Computed values

1. the gas-phase dissociative electron attachment e⁻ + SiF3(NCO) → SiF3⁻ + NCO: ωB97M-V//ωB97X-D3(BJ) (remark: not checked against measurements) thermochemical threshold at 0 K 2.98 eV
2. tellurium-doped InP (F-43m) with a dopant concentration of 6.1×10²⁰ atoms/cm³ (3.12% of the phosphorus replaced), regular array of uncharged dopant atoms, r2SCAN+rVV10-optimized cell of the undoped host, spin-orbit effects omitted: HSE06 on r2SCAN geometries (remark: not checked against measurements) E_F − E_C (rigid-band approximation, undoped host at the same electron concentration) 0.979 eV, g(E_F) of the undoped host in the rigid-band model at equal electron concentration 3.7e+21 per eV per cm³
3. (113) twin in C54-type TiSi₂, a < b < c: DFT (r2SCAN) (remark: not checked against measurements) grain-boundary energy, γ_GB 1.369 J m⁻², grain boundary expansion (excess volume per unit area) 0.22 Å
4. the gas-phase ion-pair formation e⁻ + MeSO3H → CH3SO2⁺ + OH⁻ + e⁻, parent molecule: methanesulfonic acid: r2SCAN-D4//ωB97X-D3(BJ) (remark: not checked against measurements) thermochemical threshold at 0 K 10.75 eV
5. amorphous indium gallium zinc oxide with an atomic ratio of In:Ga:Zn = 1:4:1, 48 Ga atoms, pristine structure from quench run 2: LAK on r2SCAN geometries (remark: such values missed their lab check; a learned potential made the glass) mean absolute ⁷¹Ga quadrupolar coupling constant C_Q over all sites 16.1 MHz, mean absolute ⁷¹Ga quadrupolar coupling constant C_Q over the 28 sites coordinated by 4 O atoms 17.2 MHz, mean absolute ⁷¹Ga quadrupolar coupling constant C_Q over the 16 sites coordinated by 5 O atoms 14.7 MHz, mean absolute ⁷¹Ga quadrupolar coupling constant C_Q over the 4 sites coordinated by 6 O atoms 13.3 MHz
6. otherwise hydrogen-covered, 2×1-reconstructed (001) surface of silicon, reaction Si2Cl6(g) → Si2Cl5* + Cl* (dissociative adsorption) at the two atoms of one dimer (bare Si and bare Si), periodic cell with a 2.36 nm² cross section: r2SCAN+rVV10 (remark: its k-points omit Γ, so the gap may be too wide) energy of the slab's highest occupied state with respect to vacuum prior to reaction -5.15 eV, E_LUMO − E_vac of the slab before reaction -3.99 eV
7. Cl on O's site in amorphous InGaZnO4 of low density (5.24 g/cm³), at an O site originally bonded to Ga at 1.86 Å, Ga at 1.90 Å, Zn at 2.03 Å, Zn at 2.27 Å, Fermi level at the conduction band minimum, against ½Cl2 and ½O2: HSE06 (relaxed in HSE06) (remark: a learned potential made the glass; not checked against measurements; one site in one model; the ion has left its site, so it's more like an interstitial near a neutral vacancy; a lower form of another sort isn't counted) formation energy at charge -1 2.49 eV
8. amorphous indium gallium zinc oxide with an atomic ratio of In:Ga:Zn = 2:1:1, O atom (bonded to 3 In and 1 Zn; 4.00 Å from the defect) at interstitial H (charge +1; as a hydroxyl; nearest metals In at 2.6 Å, In at 2.7 Å, In at 2.7 Å, Zn at 2.8 Å and Ga at 3.2 Å): DFT (r2SCAN) (remark: not checked against measurements; a learned potential made the glass; without the cell's charged background, about 0.2 eV higher per unit of positive charge; with the core hole its sign may differ) initial-state contribution to the O 1s binding energy shift from the average over O atoms in the defect-free film 0.01 eV, initial-state O 1s core-level binding energy shift relative to the same atom in the defect-free structure 0.18 eV